First-principles data

LAK on r2SCAN geometries run on a-InGaZnO4 obtained at a quenching rate of 270 K ps⁻¹, O atom (neighbours In at 2.05 Å (which has 5 O), In at 2.08 Å (6 O), In at 2.12 Å (6 O); 3.73 Å from the defect) at an O vacancy (charge 0; the missing O was bonded to 2 In and 1 Ga; nearest metals Ga at 1.1 Å, In at 2.0 Å, In at 3.0 Å, Zn at 3.2 Å and In at 3.6 Å) (remark: such values missed their lab check; a learned potential made the glass; includes a lasting rearrangement of the glass) finished: ¹⁷O NMR quadrupolar coupling parameter C_Q = 3.54 MHz, electric field gradient asymmetry parameter = 0.46